Computed values

Q: What does rev-vdW-DF2 give for Co2Ru2YLaB4 in C222, #21 (uniaxial [100] strain of +1.5%, laterally clamped)?
A: The electronic DOS in a window of about ±0.2 eV centered on the Fermi energy is 0.272 states/eV per atom, the strain energy E_s is 3.017 meV/atom and the axial stress under uniaxial loading (tensile positive) is 4.704 GPa.

Q: What does HISS give for CdPd2Ti in P4/mmm, #123?
A: The electronic DOS in a window of about ±0.2 eV centered on the Fermi energy is 0.475 states/eV per atom and the Fermi-surface average of v_F is 5.293 10⁵ m/s.